Calculated properties

## hydroxylated α-Al2O3(0001) surface (15.3 bridging OH nm⁻²), reaction O-H* + SiMe3(OEt) → O-SiMe3* + EtOH (first ligand exchange), 1.37 nm² cell
HSE06-D3(BJ)//r2SCAN+rVV10 results
remark: r2SCAN+rVV10 missed its lab check on barriers
activation barrier from the adsorbed state: 1.63 eV
transition-state energy relative to the separated reactants: 0.72 eV
barrier for the back reaction out of an intermediate: 0.20 eV
overall reaction barrier, maximum energy rise from any state to a subsequent state, including product desorption: 2.37 eV